Calculated properties

When bulk cubic (Fm-3m) HfO2 is calculated with r²SCAN on r²SCAN+rVV10 geometries (remark: not checked against measurements), the energy above the bulk monoclinic (P21/c) polymorph is 233.2 meV per cation.